Simulation summary

## pristine (111) facet of Cu, ordered monolayer of the thiol C6H5F9S (R-SH → RS* + ½ H2, R = 1H,1H,2H,2H-perfluorohexyl)
BEEF-vdW on rev-vdW-DF2 geometries results
remark: this kind of calculation missed its lab check; without the metal adatoms that real thiolates bind
packing density with the lowest energy per molecule among 2.6, 3.04 and 3.64: 3.04 molecules/nm²